Computed values

With DFT-HSE06, we obtain for the Si_2Ge≡Ge• dangling bond with added F, near the SiO₂/relaxed Si₀.₇₅Ge₀.₂₅(001) interface (depth in Si₀.₇₅Ge₀.₂₅ = 1.4 Å, relative to interface 1) (remark: one site in one model; shallow levels aren't counted; a lower structure may be missing) a stable charge across the gap of Si0.75Ge0.25 of 0.00 e.